Computed values

Within r²SCAN+rVV10, Cs8Co2Se6I3 (space group Cm) is found to have a magnetic moment per atom of 0.00 μB/atom. Cd2CoO4 (space group Fd-3m) was studied in r²SCAN+U, where its magnetic moment per atom equals 0.00 μB/atom. Within r²SCAN+rVV10, SrPdHfTe3 (space group Cmcm) is found to have a magnetic moment per atom of 0.00 μB/atom. KLaAl2Si2 (space group P-3m1) was studied in r²SCAN, where its magnetic moment per atom equals 0.00 μB/atom. Within r²SCAN+rVV10, NiMnS2 (space group Pna2_1) is found to have a magnetic moment per atom of 0.75 μB/atom. RaBaFeTeO6 (space group C2/m) was studied in r²SCAN+U, where its magnetic moment per atom equals 0.00 μB/atom. Within GGA-PBE, CeCoAl (space group Cmcm) is found to have a magnetic moment per atom of 0.00 μB/atom. Within r²SCAN, Na2SnCl4 (space group Imma) is found to have a magnetic moment per atom of 0.00 μB/atom. La2MoO6 (space group I-42m) was studied in r²SCANh, where its magnetic moment per atom equals 0.00 μB/atom. Within r²SCAN, LaY2Ir9 (space group R-3m) is found to have a magnetic moment per atom of 0.00 μB/atom. Within GGA-PBE, Li4OI2 (space group I4/mmm) is found to have a magnetic moment per atom of 0.00 μB/atom. BaRe2C2 (space group I4/mmm) was studied in r²SCAN, where its magnetic moment per atom equals 0.00 μB/atom. BaPt3ZnSi4 (space group Cmcm) was studied in GGA-PBEsol, where its magnetic moment per atom equals 0.00 μB/atom. NpPd2 (space group Fd-3m) was studied in GGA-PBE, where its magnetic moment per atom equals 1.40 μB/atom. CsPtAlO4 (space group Pmmn) was studied in r²SCAN+rVV10, where its magnetic moment per atom equals 0.00 μB/atom. Within r²SCAN+rVV10, BaPd2S4 (space group P2_1/m) is found to have a magnetic moment per atom of 0.00 μB/atom.